First-principles data

| Compound | Space group | Method | Lowest optical phonon at the zone centre (negative if imaginary) [cm⁻¹] |
|---|---|---|---|
| NiPtSi4 | P2_12_12 | PBEsol | 67.04 |
| Ca4SbSe2Cl | I4/mmm | MACE-MPA-0 (machine-learned potential) | 69.86 |
| Ca3YPt4 | I4/mmm | PBEsol | 50.90 |
| HfCoNiSi3 | R3m | PET-OMat-S (machine-learned potential) | 107.4 |